neutral O atom interacting with a neutral Pt atom in vacuum, lowest electronic state found, relative to the separated-atom limit
functional: scalar-relativistic PBE0
remark: not checked against measurements
interaction potential at an internuclear distance of 0.5 Å: 936.9 eV
interaction potential at an internuclear distance of 0.6 Å: 507.0 eV
interaction potential at an internuclear distance of 0.7 Å: 280.0 eV

neutral Xe atom interacting with a neutral La atom in vacuum, lowest electronic state found, relative to the separated-atom limit
functional: scalar-relativistic r2SCAN
remark: not checked against measurements
interaction potential at an internuclear distance of 0.35 Å: 10744.0 eV
interaction potential at an internuclear distance of 0.4 Å: 7417.2 eV
interaction potential at an internuclear distance of 0.45 Å: 5297.5 eV
interaction potential at an internuclear distance of 0.5 Å: 3818.2 eV
interaction potential at an internuclear distance of 0.6 Å: 2089.1 eV
interaction potential at an internuclear distance of 0.7 Å: 1272.3 eV

neutral C atom interacting with a neutral Re atom in vacuum, lowest electronic state found, relative to the separated-atom limit
functional: scalar-relativistic Hartree-Fock
remark: not checked against measurements
interaction potential at an internuclear distance of 0.5 Å: 687.0 eV
interaction potential at an internuclear distance of 0.6 Å: 382.9 eV
interaction potential at an internuclear distance of 0.7 Å: 219.7 eV

neutral Se atom interacting with a neutral Sr atom in vacuum, lowest electronic state found, relative to the separated-atom limit
functional: scalar-relativistic Hartree-Fock
remark: not checked against measurements
interaction potential at an internuclear distance of 0.7 Å: 645.0 eV
interaction potential at an internuclear distance of 0.8 Å: 396.9 eV
interaction potential at an internuclear distance of 0.9 Å: 258.8 eV
interaction potential at an internuclear distance of 1 Å: 174.2 eV
interaction potential at an internuclear distance of 1.1 Å: 118.3 eV
interaction potential at an internuclear distance of 1.2 Å: 80.85 eV

neutral Sr atom interacting with a neutral Tl atom in vacuum, lowest electronic state found, relative to the separated-atom limit
functional: scalar-relativistic PBE0
remark: not checked against measurements
interaction potential at an internuclear distance of 0.35 Å: 10431.5 eV
interaction potential at an internuclear distance of 0.4 Å: 7197.4 eV
interaction potential at an internuclear distance of 0.45 Å: 5054.5 eV
interaction potential at an internuclear distance of 0.5 Å: 3601.8 eV
interaction potential at an internuclear distance of 0.6 Å: 1967.7 eV
interaction potential at an internuclear distance of 0.7 Å: 1157.8 eV

neutral Rb atom interacting with a neutral Xe atom in vacuum, lowest electronic state found, relative to the separated-atom limit
functional: scalar-relativistic ωB97M-V
remark: not checked against measurements
interaction potential at an internuclear distance of 0.7 Å: 1008.2 eV
interaction potential at an internuclear distance of 0.8 Å: 617.3 eV
interaction potential at an internuclear distance of 0.9 Å: 397.2 eV
interaction potential at an internuclear distance of 1 Å: 268.5 eV
interaction potential at an internuclear distance of 1.1 Å: 187.9 eV
interaction potential at an internuclear distance of 1.2 Å: 133.9 eV

an isolated pair of neutral Nb and Te atoms, lowest electronic state found, relative to the separate atoms
functional: scalar-relativistic LDA
remark: not checked against measurements
interaction potential at an internuclear distance of 1.4 Å: 49.62 eV
interaction potential at an internuclear distance of 1.5 Å: 31.96 eV
interaction potential at an internuclear distance of 1.6 Å: 19.68 eV
interaction potential at an internuclear distance of 1.8 Å: 5.109 eV
interaction potential at an internuclear distance of 2 Å: -1.552 eV
interaction potential at an internuclear distance of 2.2 Å: -4.287 eV

an isolated pair of neutral Ga and Zr atoms, lowest electronic state found, relative to the separate atoms
functional: scalar-relativistic ωB97M-V
remark: not checked against measurements
interaction potential at an internuclear distance of 0.7 Å: 591.3 eV
interaction potential at an internuclear distance of 0.8 Å: 349.2 eV
interaction potential at an internuclear distance of 0.9 Å: 217.9 eV
interaction potential at an internuclear distance of 1 Å: 140.7 eV
interaction potential at an internuclear distance of 1.1 Å: 91.99 eV
interaction potential at an internuclear distance of 1.2 Å: 60.40 eV

neutral B atom interacting with a neutral Pd atom in vacuum, lowest electronic state found, relative to the separated-atom limit
functional: scalar-relativistic r2SCAN
remark: not checked against measurements
interaction potential at an internuclear distance of 1.5 Å: -3.092 eV

neutral Li atom interacting with a neutral Xe atom in vacuum, lowest electronic state found, relative to the separated-atom limit
functional: scalar-relativistic Hartree-Fock
remark: not checked against measurements
interaction potential at an internuclear distance of 0.35 Å: 954.6 eV
interaction potential at an internuclear distance of 0.4 Å: 693.9 eV
interaction potential at an internuclear distance of 0.45 Å: 521.8 eV
interaction potential at an internuclear distance of 0.5 Å: 401.1 eV
interaction potential at an internuclear distance of 0.6 Å: 244.3 eV
interaction potential at an internuclear distance of 0.7 Å: 153.1 eV

neutral He atom interacting with a neutral Rh atom in vacuum, lowest electronic state found, relative to the separated-atom limit
functional: scalar-relativistic Hartree-Fock
remark: not checked against measurements
interaction potential at an internuclear distance of 1.3 Å: 4.605 eV
interaction potential at an internuclear distance of 1.4 Å: 3.151 eV
interaction potential at an internuclear distance of 1.5 Å: 2.121 eV
interaction potential at an internuclear distance of 1.6 Å: 1.474 eV
interaction potential at an internuclear distance of 1.8 Å: 0.797 eV
interaction potential at an internuclear distance of 2 Å: 0.492 eV

neutral Ar atom interacting with a neutral Cd atom in vacuum, lowest electronic state found, relative to the separated-atom limit
functional: scalar-relativistic Hartree-Fock
remark: not checked against measurements
interaction potential at an internuclear distance of 3.5 Å: 0.119 eV

neutral Al atom interacting with a neutral Hg atom in vacuum, lowest electronic state found, relative to the separated-atom limit
functional: scalar-relativistic r2SCAN
remark: not checked against measurements
interaction potential at an internuclear distance of 2 Å: 1.521 eV
interaction potential at an internuclear distance of 2.2 Å: 0.268 eV
interaction potential at an internuclear distance of 2.4 Å: -0.236 eV
interaction potential at an internuclear distance of 2.6 Å: -0.390 eV

neutral Mo atom interacting with a neutral Os atom in vacuum, lowest electronic state found, relative to the separated-atom limit
functional: scalar-relativistic Hartree-Fock
remark: not checked against measurements; lacks spin-orbit coupling, which matters here
interaction potential at an internuclear distance of 1.1 Å: 140.1 eV
interaction potential at an internuclear distance of 1.2 Å: 85.85 eV
interaction potential at an internuclear distance of 1.3 Å: 52.26 eV
interaction potential at an internuclear distance of 1.4 Å: 31.92 eV
interaction potential at an internuclear distance of 1.5 Å: 19.73 eV
interaction potential at an internuclear distance of 1.6 Å: 12.44 eV

an isolated pair of neutral Tc and W atoms, lowest electronic state found, relative to the separate atoms
functional: scalar-relativistic ωB97M-V
remark: not checked against measurements
interaction potential at an internuclear distance of 0.35 Å: 10604.0 eV
interaction potential at an internuclear distance of 0.4 Å: 7258.1 eV
interaction potential at an internuclear distance of 0.45 Å: 5061.4 eV
interaction potential at an internuclear distance of 0.5 Å: 3557.8 eV
interaction potential at an internuclear distance of 0.6 Å: 1886.8 eV
interaction potential at an internuclear distance of 0.7 Å: 1074.3 eV

neutral He atom interacting with a neutral Pd atom in vacuum, lowest electronic state found, relative to the separated-atom limit
functional: scalar-relativistic ωB97M-V
remark: not checked against measurements
interaction potential at an internuclear distance of 0.7 Å: 65.80 eV
interaction potential at an internuclear distance of 0.8 Å: 39.56 eV
interaction potential at an internuclear distance of 0.9 Å: 24.07 eV
interaction potential at an internuclear distance of 1 Å: 14.63 eV
interaction potential at an internuclear distance of 1.1 Å: 8.818 eV
interaction potential at an internuclear distance of 1.2 Å: 5.253 eV